ZrNi₃ in contact with AlP(001) by r²SCAN with HSE06 band edges (remark: this method failed its lab check) → Schottky barrier to the conduction band 0.52 eV, Schottky barrier to the valence band 1.73 eV
1L-MoSi₂N₄/Zn(0001) interface by r²SCAN+rVV10 with HSE06 band edges (remark: this method failed a lab check: a barrier's change between two contacts, against spectra) → Schottky barrier to the conduction band 0.34 eV, Schottky barrier to the valence band 2.037 eV
Fm-3m Cu(111) on R3c LiTaO3(11-20) by r²SCAN+rVV10 with HSE06 band edges (remark: this method failed a lab check: a barrier's change between two metals on one substrate) → Schottky barrier to the conduction band 1.07 eV, Schottky barrier to the valence band 4.18 eV
monolayer WSSe (S side down) on Ni(100) by r²SCAN+rVV10 with HSE06 band edges (remark: this method failed a lab check: a barrier's change between two contacts, against spectra) → Schottky barrier to the conduction band 0.701 eV, Schottky barrier to the valence band 1.229 eV